Task: estimate the r2SCAN+rVV10 result for Rb2CeSnS4 (P2/m).
Answer: nearest neighbours (Ce–S) 2.71 Å, nearest neighbours (Sn–S) 2.87 Å and nearest neighbours (Rb–S) 3.27 Å

Task: estimate the r2SCAN+rVV10 shifted to the HSE06 gap result for KAgSn2Cl6 (P1).
Answer: onset of direct absorption at 1 per μm 3.77 eV, calculated onset above band gap 0.01 eV, onset of direct absorption at 10 per μm 4.18 eV, direct absorption at 589 nm 0.00 per μm and efficiency of an ideal solar cell 0.5 μm thick by direct absorption 0.3 %